Simulation summary

Q: What does optB88-vdW//rev-vdW-DF2 give for Zr(CH3O)(CH3) adsorbed on Al-terminated D023-ZrAl3(110) (remark: the same calculation in rev-vdW-DF2 missed its lab check)?
A: The formation energy (against Zr(s), CH4(g), H2O(g) and H2(g)) is -0.70 eV.

Q: What does HSE06 at r2SCAN's lattice give for N on O's site next to Sr on La's site in rhombohedral LaAlO3 (R-3c) (charge +2, C1 symmetry, local vibrational mode: the 3rd highest of 3 found about its light atoms) (remark: its lab check passed, but had no case like this; may lie within the host's longitudinal optical band)?
A: The harmonic wavenumber is 811 cm-1.

Task: estimate the RPBE result for Cl on the Cu site at the CSL interface between Al-terminated θ-CuAl2(001) and Ta-terminated TaN(0001) in the WC structure (one impurity atom per 1.08 nm², near-coincidence match of 3:15 surface cells, in-plane rotation 15°, misfit accommodated by straining TaN 0.1% and -3.7%) (remark: not checked against measurements; an idealized interface, with no sites tried inside the TaN; the solute relaxes over 1 Å off that site).
Answer: segregation energy from its most stable form, off the lattice sites beside an empty Cu site, in bulk CuAl2 (negative if bound) (most stable site) -1.59 eV

Task: estimate the r2SCAN+rVV10//rev-vdW-DF2 result for solid Ti(C10H18N2P)3 (C10H18N2P has SMILES CC(C)(C)c1n[n-]c(C(C)(C)C)p1) (type: molecular crystal, space group: P-1, Z (primitive): 2, model: ordered (actual crystal disordered)) (remark: the same calculation in rev-vdW-DF2 missed its lab check on differences between like compounds).
Answer: static sublimation energy (no vibrations) 177.1 kJ/mol and sublimation enthalpy at 298 K (estimated as the static energy minus 2RT) 172.1 kJ/mol

Task: estimate the DFT-r2SCAN result for an In atom (bonded to 6 O; 3.74 Å from the defect) at an O vacancy holding one H (charge -1; as H on metal; the missing O was bonded to 2 In and 2 Zn; nearest metals Zn at 1.9 Å, In at 2.1 Å, In at 2.3 Å, Zn at 2.7 Å and Zn at 3.2 Å) in In-Zn-O in the amorphous phase (In:Zn at. ratio 1:2) (remark: such values missed their lab check, which had only other elements; a learned potential made the glass; it may ionize in a larger cell; metals trap two of the electrons, and in HSE06 such forms are almost never as stable as charge +1).
Answer: quadrupole coupling C_Q of ¹¹⁵In 230 MHz and field-gradient asymmetry η 0.63

Task: estimate the HSE06-D3(BJ)//r2SCAN+rVV10 result for the etch step CF3I(g) → CF3 (on 1 O) + I (on 1 Ge) (CF3I breaking its C-I bond) on bare rutile GeO2(110) (1.07 nm² cell) (remark: not checked against measurements; sensitive to the slab's thickness).
Answer: adsorption energy before reaction (negative if bound) -0.76 eV and reaction energy (from the separated reactants to the product) -1.92 eV

Q: What does r2SCAN+rVV10//rev-vdW-DF2 give for NH* on Al/Co-terminated CoAl(110) precovered with 6.6 Al(CH3)/nm² (0.91 nm² surface supercell) (remark: the same calculation in rev-vdW-DF2 missed its lab check on clean surfaces; an adsorbed state may be short-lived; the slab's lower magnetic state isn't used)?
A: The formation energy (against NH3(g) and H2(g)) is 0.04 eV and the change in adsorption energy from the clean surface (positive if weaker) is 0.57 eV.

Q: What does HSE06 ΔSCF on r2SCAN geometries give for a Be substitutional on B next to a C substitutional on B (BeB–CB) in hexagonal BN (at the measured lattice, charge 0, atom: C with 3 N at 1.33 to 1.39 Å, part of the defect) (remark: such values missed their lab check)?
A: The core-level C 1s binding-energy shift (relative to C on N's site at charge -1) is 9.29 eV.

Task: estimate the rev-vdW-DF2 result for Bi cluster with 5 atoms on a free-standing MoS2 single layer containing V_S at one in 16 top S sites (most stable configuration found, no reaction with the surface) (remark: the same calculation in r2SCAN+rVV10 missed its lab check; each separated part has a vacancy of its own).
Answer: binding energy per atom against isolated adatoms (positive if bound) -0.55 eV, energy to detach one atom as an isolated adatom -0.38 eV and energy to split into adsorbed clusters of 3 and 2 atoms 1.51 eV

Q: What does PBEsol on HSE06 geometries give for an O vacancy with added 2 H (charge +4; 6.3 Å into the amorphous InGaZnO4 from the interface; nearest its centre are Ga at 1.8 Å, O at 2.1 Å and O at 2.1 Å) in a stack of amorphous Al2O3 on amorphous InGaZnO4 (remark: atoms' shifts narrowly missed their lab check; one small model of the interface; includes a wider rearrangement of the stack; an unsure alignment; the passivant doesn't stay bonded at the defect)?
A: The initial-state In 3d binding-energy shift caused by the defect (one atom 5.0 Å from the defect's centre) is 0.31 eV.

Q: What does HISS give for an O vacancy with added 2 F near the interface of amorphous HfO2 on amorphous SiO2 (5.5 Å into the amorphous HfO2 from interface 1) (remark: one site in one model; a lower structure may be missing; not checked against measurements)?
A: The binding energy (positive if bound) relative to 2 free F atoms (Fermi level at the VBM of amorphous HfO2) is 3.28 eV and the binding energy (positive if bound) relative to 2 free F atoms (Fermi level at mid-gap of amorphous HfO2) is 9.64 eV.

Q: What does B3LYP-D4/C-PCM give for the first transition state in the aqueous cleavage of the Si-O bond of Si(OSiH3)(OH)2-OH (a cluster model of SiO2) by F⁻ with NH4⁺ (3 further explicit waters, etchant at 1 mol/L, its parts already together, associative path; at this point: Si-F forms)?
A: The Si-O distance (bond to the leaving group) is 1.658 Å, the magnitude of the imaginary frequency is 158 cm-1, the Si-F distance (forming bond) is 2.284 Å and the angle between the forming bond and the bond to the leaving group is 79 degrees.

Task: estimate the G0W0@ωB97X-D3(BJ)//ωB97X-D3(BJ) result for gaseous acnac (name: the neutral radical of the 4-methylamino-3-penten-2-onato ligand) (remark: not checked against measurements).
Answer: binding energy of occupied level 25 (counted from the highest, with levels of like energy grouped) 28.6 eV and binding energy of occupied level 26 (counted from the highest, with levels of like energy grouped) 31.8 eV

Q: What does r2SCAN+rVV10 give for the reaction Te (adatom) + P (top layer) → Te (top layer) + P (adatom) (incorporation of an adatom) on bare (110) face of GaP (1.25 nm² surface cell)?
A: The change in the cell's outward dipole (with Te in the top layer, and the P atom that it displaced as an adatom nearby, from the slab with Te as an adatom) is -0.05 e Å.

Q: What does DFT-r2SCAN give for an O atom (bonded to 1 Ga and 3 Zn; 3.95 Å from the defect) at an O vacancy holding one H (charge +1; as H on metal; the missing O was bonded to 1 Ga and 3 Zn; nearest metals Ga at 1.8 Å, Zn at 2.1 Å, Zn at 2.6 Å, Zn at 2.8 Å and Ga at 3.2 Å) in Ga-Zn-O in the amorphous phase (Ga:Zn at. ratio 1:5) (remark: not checked against measurements; a learned potential made the glass; without the cell's charged background, about 0.2 eV higher per unit of positive charge; with the core hole its sign may differ)?
A: The initial-state O 1s binding-energy shift (relative to its element's mean in the defect-free film) is 0.12 eV and the initial-state O 1s binding-energy shift (relative to the same atom without the defect) is 0.25 eV.

Task: estimate the PBEsol on HSE06 geometries result for a Co substitutional on Si (CoSi) in orthorhombic Si2N2O (Cmc21) (charge state -2, total spin 3/2, approximate point group C1).
Answer: net spin on all the Co atoms 2.45 electrons, net spin on all the N atoms 0.32 electrons, net spin on all the O atoms 0.14 electrons and net spin on all the Si atoms 0.08 electrons